crystal, functional, remark, "Ead, free-atom reference (negative for exothermic adsorption) [eV]"
one Co atom adsorbed on two epitaxial Co monolayers constrained to the in-plane lattice of their Cu(111) substrate, r²SCAN+rVV10, this method missed its lab check on metal adatoms; the added element's arrangement is assumed, -4.015